Simulation summary

Calculations on ordered Cd0.8Zn0.2Te in Cm with DFT (PBEsol) yield a unit-cell parameter a of 14.97 Å, a unit-cell parameter b of 4.510 Å, a cell length c of 11.07 Å, a calculated density of 5.883 g cm⁻³, an average distance from each atom to its closest neighbor of 2.731 Å and a ∠(a, c) of the conventional cell of 119.4 degrees. With r2SCAN meta-GGA, we obtain for Hf2N in P42/mnm (at 4 GPa) a unit-cell parameter a of 5.280 Å, a cell length c of 3.223 Å, a calculated density of 13.71 g cm⁻³, an average distance from each atom to its closest neighbor of 2.205 Å, a d_min(Hf–first shell) of 2.205 Å and a maximum distance from Hf to its first-shell neighbors of 2.221 Å. With r2SCAN meta-GGA, we obtain for CoPd3Ni2Si3 in I-4m2 (at 6 GPa) a unit-cell parameter a of 3.884 Å, a cell length c of 16.42 Å, a calculated density of 7.776 g cm⁻³, an average distance from each atom to its closest neighbor of 2.369 Å, a d_min(Si–first shell) of 2.365 Å and a maximum distance from Si to its first-shell neighbors of 2.382 Å. When unstrained BaB6 (Pm-3m) is measured, the density is 4.25 g/cm³ (X-ray density). When unstrained BaB6 (cubic, Pm-3m) is measured, a = 4.262 Å. With DFT (PBEsol), we obtain for barium hexaboride (BaB6) in Pm-3m (+1.5% equibiaxial strain in (111)) a unit-cell parameter a of 4.279 Å, a calculated density of 4.288 g cm⁻³, an average distance from each atom to its closest neighbor of 1.948 Å, a d_min(B–first shell) of 1.756 Å, a maximum distance from B to its first-shell neighbors of 1.789 Å and a perpendicular strain ε⊥ along the (111) normal of -0.760 %.